Simulation summary

We ran DD-PBE0 on Li₂YGaTe₄ (space group No. 82) and found that its calculated band gap is 2.61 eV.
When LaScP₂ (space group No. 166) is calculated with HSE12s, the calculated band gap is 0.00 eV.
We ran evGW0@r2SCAN on Cu₂InGaS₄ (space group No. 82) and found that its calculated band gap is 2.59 eV.
When B19 MoIr is calculated with optB88-vdW, the calculated band gap is 0.00 eV. Experimentally, it has a band gap of 0 eV (a metal, no gap).
We ran HSE06 hybrid DFT on ordered Mg₀.₅Hg₀.₅Te (space group No. 8) and found that its calculated band gap is 1.43 eV.
We ran HSE06 hybrid DFT on CsLiPtF6 (space group P312) and found that its calculated band gap is 5.09 eV.
We ran GW (G₀W₀@PBE) on rock-salt AgCl (space group Fm-3m) and found that its calculated band gap is 2.23 eV. Measurements on it find a band gap of 3.2 eV (298 K).
We ran HSE06 hybrid DFT on Fr₂NaBiH₂F₄ (space group No. 139) and found that its calculated band gap is 3.24 eV.
We ran DFT (PBEsol) on CsMgZn₃Sb₃ (space group No. 25) (constrained to the CsMgZn₃As₃ lattice) and found that its calculated band gap is 0.00 eV.
We ran evGW0@r2SCAN on Ba₃NiO₄ (space group No. 139) and found that its calculated band gap is 2.52 eV.
When Mg3Zn2O5 (space group R-3m) (+0.8% biaxial strain in the (0001) plane) is calculated with DFT (PBEsol), the calculated band gap is 2.76 eV.
When CdInSbSe (space group No. 160) is calculated with HISS, the calculated band gap is 0.69 eV.
When KRbTl₂O₂ (space group No. 8) is calculated with TPSSh, the calculated band gap is 1.85 eV.
When K2Pb2S3 (space group C2/m) is calculated with LC-ωPBE, the calculated band gap is 6.03 eV.
When GaAl5P6 (space group P-4m2) (at 2 GPa) is calculated with GLLB-SC, the calculated band gap is 2.67 eV.
We ran HISS on MoAl₂ (space group No. 59) (constrained to the TiAl₂ lattice) and found that its calculated band gap is 0.00 eV. As measured, unstrained MoAl2 (phase not stated) has a band gap of 0 eV (metallic, no gap).
We ran DFT-LDA on Be₂Hg₄Te₅Se (space group No. 8) (remark: doubtful: the gap is so narrow that the bands may be crossed or inverted) and found that its calculated band gap is 0.08 eV.
We ran HSE06+D3(BJ) on K₂ThI₅Br (space group No. 8) and found that its calculated band gap is 4.17 eV.
We ran DFT (PBEsol) on Ag₃VTe₄ (space group No. 215) and found that its calculated band gap is 0.48 eV.
We ran HSE06 hybrid DFT on Sc₂TiSe₄ (space group No. 65) (constrained to the Sc₂HfSe₄ lattice) and found that its calculated band gap is 0.00 eV.
We ran HSE06 hybrid DFT on ordered Si₁.₇₅Ge₁.₂₅P₄ (space group No. 1) and found that its calculated band gap is 1.23 eV.
When tellurium disulfide (TeS₂) (space group No. 166) (uniaxially strained by +1.2% along [112̄0]) is calculated with HSE06+D3, the calculated band gap is 0.70 eV.
We ran PBE0 on In₃GaP₃Sb (space group No. 160) (uniaxially strained by -3% along [11̄00]) and found that its calculated band gap is 1.22 eV.
We ran PBEsol+DMFT on Hf₂TiInC (space group No. 123) and found that its calculated band gap is 0.00 eV.